Computed values

Q: What does HSE06 give for an added O atom (bonded to 1 Zn at 2.00 Å, 1 Hf at 2.07 Å and 1 In at 2.13 Å; 1.1 Å into the amorphous InGaZnO4 from the interface) at interstitial O (charge -2; 1.1 Å into the amorphous InGaZnO4 from the interface) in a stack of amorphous InGaZnO4 with an amorphous HfO2 overlayer (remark: one small model of the interface; includes a wider rearrangement of the stack; atoms move off their sites)?
A: The ground-state intrinsic atomic orbital charge q_IAO of O is -0.97 e.

Task: estimate the optB88-vdW//rev-vdW-DF2 result for Al(N(CH3)2)2(EtCp)(a) → Al(N(CH3)2)(EtCp)(a) + N(CH3)2(a) on aluminum/Co-terminated CoAl(110) (remark: the same calculation in rev-vdW-DF2 missed its lab check; an adsorbate's ring lies on the surface, and has nearly left its metal).
Answer: activation energy from the adsorbed reactant 0.99 eV

Q: What does r²SCAN give for an extra V atom in amorphous Ta2N (relaxed from the largest voids, mean over sites) (remark: this method missed its lab check; a learned potential made the glass; the glass settled further at some sites; single hops understate the barrier to diffusion)?
A: The lowest single-hop migration barrier is 1.60 eV and the solution energy at the easiest hop's saddle against bulk V is 1.25 eV.

Task: estimate the r²SCAN result for the V_Ti–C complex in N1 Ti1 [Fm-3m, no. 225] (C coordinated to 1 N, host N in off-lattice positions).
Answer: lowest of the three local vibrational mode energies of C (host atoms fixed) 79 meV, energy quantum of the second-highest of the three localised carbon vibrations with the host held fixed 79 meV and highest of the three localised-mode energies of carbon (frozen host) 151 meV